First-principles data

triclinic MgCr2F12 (P-1, triclinic) by r2SCAN+U+rVV10 -> electron effective mass m* (in-plane) 10 m0, electron effective mass mn* (density of states) 4.8 m0, CB effective density of states at 300 K 2.6e+20 cm^-3, CB1–CB2 separation within the CBM spin channel 0.02 eV, spin splitting between the conduction band edges 0.89 eV, effective mass of holes 12 m0
triclinic HgV2O2F8 (P-1, triclinic) by r2SCAN+rVV10 -> electron effective mass m* (in-plane) 3.5 m0, electron effective mass mn* (density of states) 5.6 m0, CB effective density of states at 300 K 3.3e+20 cm^-3, energy separation between the two lowest conduction bands 0.13 eV, effective mass of holes 5.5 m0, mh* (∥ layers) 3.9 m0
monoclinic Mn5VO12 (C2/m, monoclinic) by r2SCAN+U+rVV10 -> electron effective mass m* (in-plane) 2.0 m0, electron effective mass mn* (density of states) 3.3 m0, CB effective density of states at 300 K 1.5e+20 cm^-3, CB1–CB2 separation within the CBM spin channel 0.01 eV, spin splitting between the conduction band edges 0.63 eV, effective mass of holes 11 m0
monoclinic CrPSe3S (C2/m, monoclinic) by r2SCAN+rVV10 -> electron effective mass m* (in-plane) 0.65 m0, electron effective mass mn* (density of states) 0.92 m0, CB effective density of states at 300 K 2.2e+19 cm^-3, CB1–CB2 separation within the CBM spin channel 0.07 eV, effective mass of holes 1.2 m0, mh* (∥ layers) 0.80 m0
triclinic TlHP2O6 (P-1, triclinic) by DFT-r2SCAN -> electron effective mass m* (in-plane) 0.96 m0, electron effective mass mn* (density of states) 1.6 m0, CB effective density of states at 300 K 5e+19 cm^-3, energy separation between the two lowest conduction bands 0.59 eV, effective mass of holes 3.0 m0, mh* (∥ layers) 2.1 m0
monoclinic Ca5SnBr12 (C2/m, monoclinic) by r2SCAN+rVV10 -> electron effective mass m* (in-plane) 1.2 m0, electron effective mass mn* (density of states) 1.7 m0, CB effective density of states at 300 K 5.5e+19 cm^-3, energy separation between the two lowest conduction bands 0.51 eV, effective mass of holes 5.1 m0, mh* (∥ layers) 4.0 m0
monoclinic SbSe2 (C2/m, monoclinic) by r2SCAN+rVV10 -> electron effective mass m* (in-plane) 0.31 m0, electron effective mass mn* (density of states) 0.51 m0, CB effective density of states at 300 K 9e+18 cm^-3, energy separation between the two lowest conduction bands 0.53 eV, effective mass of holes 0.48 m0, mh* (∥ layers) 0.35 m0
monoclinic KHSO5·H2O (C2/c, monoclinic) by r2SCAN+rVV10 -> electron effective mass m* (in-plane) 4.0 m0, electron effective mass mn* (density of states) 4.9 m0, CB effective density of states at 300 K 2.7e+20 cm^-3, energy separation between the two lowest conduction bands 0.08 eV, effective mass of holes 25 m0, mh* (∥ layers) 24 m0
monoclinic LiAgBr4 (C2/c, monoclinic) by r2SCAN+rVV10 -> electron effective mass m* (in-plane) 1.6 m0, electron effective mass mn* (density of states) 6.5 m0, CB effective density of states at 300 K 4.2e+20 cm^-3, energy separation between the two lowest conduction bands 0.00 eV, effective mass of holes 1.5 m0, mh* (∥ layers) 1.8 m0
monoclinic C12H10CdCl2N2O6 (P21/c, monoclinic) by r2SCAN+rVV10 -> electron effective mass m* (in-plane) 7.1 m0, electron effective mass mn* (density of states) 5.4 m0, CB effective density of states at 300 K 3.2e+20 cm^-3, energy separation between the two lowest conduction bands 0.00 eV, effective mass of holes 2.2 m0, mh* (∥ layers) 1.5 m0
monoclinic CH4LiO3P (P21/c, monoclinic) by r2SCAN+rVV10 -> electron effective mass m* (in-plane) 0.61 m0, electron effective mass mn* (density of states) 0.62 m0, CB effective density of states at 300 K 1.2e+19 cm^-3, energy separation between the two lowest conduction bands 1.12 eV, effective mass of holes 5.0 m0, mh* (∥ layers) 3.4 m0
monoclinic gallium selenide (GaSe) (C2/m, monoclinic) by r2SCAN+rVV10 -> electron effective mass m* (in-plane) 0.21 m0, electron effective mass mn* (density of states) 0.25 m0, CB effective density of states at 300 K 3.1e+18 cm^-3, energy separation between the two lowest conduction bands 0.42 eV, effective mass of holes 0.81 m0, mh* (∥ layers) 1.5 m0 [experiment: GaSe (phase not stated): hole mass = 0.5 m_e (density-of-states, approximate value, p-type, Hall constant)]
monoclinic Pb2HgO2BrCl (Cm, monoclinic) by DFT-r2SCAN -> electron effective mass m* (in-plane) 0.59 m0, electron effective mass mn* (density of states) 0.98 m0, CB effective density of states at 300 K 2.4e+19 cm^-3, energy separation between the two lowest conduction bands 1.03 eV, effective mass of holes 1.1 m0, mh* (∥ layers) 1.1 m0
monoclinic CdSn2S2Br2 (C2/m, monoclinic) by r2SCAN+rVV10 -> electron effective mass m* (in-plane) 0.50 m0, electron effective mass mn* (density of states) 0.79 m0, CB effective density of states at 300 K 1.8e+19 cm^-3, energy separation between the two lowest conduction bands 1.04 eV, effective mass of holes 1.5 m0, mh* (∥ layers) 1.6 m0
SrNpBr6 (C2/m) by r2SCAN+rVV10 -> electron effective mass m* (in-plane) 6.1 m0, electron effective mass mn* (density of states) 3.8 m0, CB effective density of states at 300 K 1.9e+20 cm^-3, CB1–CB2 separation within the CBM spin channel 0.01 eV, spin splitting between the conduction band edges 0.69 eV, effective mass of holes 7.4 m0
triclinic CePdCl6 (P-1, triclinic) by r2SCAN+rVV10 -> electron effective mass m* (in-plane) 4.5 m0, electron effective mass mn* (density of states) 9.3 m0, CB effective density of states at 300 K 7.1e+20 cm^-3, energy separation between the two lowest conduction bands 0.01 eV, effective mass of holes 5.5 m0, mh* (∥ layers) 8.2 m0